Simulation summary

We ran DFT-HSE06 on IrI3 in R-3 (remark: doubtful: it includes the strain energy of another functional's geometry) and found that its E_form is -0.40 eV atom⁻¹.
We ran SOGGA on LiGaS2 in Amm2 and found that its E_form is -0.88 eV atom⁻¹.
When HgMnCl6 in C2/m is calculated with rev-vdW-DF2, the E_form is -0.83 eV atom⁻¹.
We ran DFT-r2SCAN on Mg2ScAg in I4/mmm and found that its E_form is -0.17 eV atom⁻¹.
When Hf2TiV2Se10 in P-3m1 is calculated with DFT (LDA), the E_form is -1.00 eV atom⁻¹.
When ZrTaTi2V2Ru2 in P-4m2 is calculated with PET-OMat-S (machine-learned potential), the E_form is -0.26 eV atom⁻¹.
We ran DFT (LDA) on In3Ga3P2As4 in P3m1 and found that its E_form is -0.24 eV atom⁻¹.
We ran DFT (LDA) on CoCu3 in P4/nmm and found that its E_form is 0.05 eV atom⁻¹.
We ran DFT-PBEsol on TiCo2Si6 in P-3m1 and found that its E_form is -0.51 eV atom⁻¹.
When Ir2CuAl in P4/mmm is calculated with PET-OMat-S (machine-learned potential), the E_form is -0.38 eV atom⁻¹.
When Ti5MoCo4 in P4/mmm is calculated with DFT-r2SCAN, the E_form is -0.25 eV atom⁻¹.
We ran DFT-PBEsol on CdBi2O6 in P-31m and found that its E_form is -0.85 eV atom⁻¹.
We ran DFT-HSE06 on Ni8Al in I4/mmm (remark: doubtful) and found that its E_form is -0.24 eV atom⁻¹.
We ran PET-OMat-S (machine-learned potential) on Sn2MoS2Se4 in P3m1 (remark: doubtful: it includes the strain energy of another functional's geometry) and found that its E_form is -0.18 eV atom⁻¹.
When Fe4CoSe8 in C2/m is calculated with DFT-PBEsol, the E_form is -0.35 eV atom⁻¹.
We ran DFT-r2SCAN on Zn2SnPbW2O12 in P-3 and found that its E_form is -1.81 eV atom⁻¹.